DFT results

HSE predicts that Co2CuAl (Fm-3m, No. 225) (remark: doubtful) has an energy of formation of -0.17 eV per atom.